{"formula": "low-density a-InGaZnO4 model with ρ = 5.24 g·cm⁻³", "case": "H atom (nearest O at 0.967 and 2.61 Å; its O has Zn at 1.95 Å (which has 3 O), Zn at 2.07 Å (4 O), In at 2.58 Å (5 O)) at an O vacancy holding two H (charge +1; as one H on metal and a hydroxyl; the missing O was bonded to 1 In, 1 Ga and 1 Zn; nearest metals Ga at 1.7 Å, Zn at 2.0 Å, Zn at 2.9 Å, In at 3.0 Å and In at 3.6 Å)", "xc": "HSE06 on r²SCAN geometries", "remark": "not checked against measurements; a learned potential made the glass", "isotropic ¹H HFCC [MHz]": -0.1, "principal value of A(¹H) with the smallest magnitude [MHz]": 0.1, "¹H HFCC (intermediate-magnitude principal component) [MHz]": 0.8, "A_max(¹H) (hyperfine principal value of largest magnitude) [MHz]": -1.0}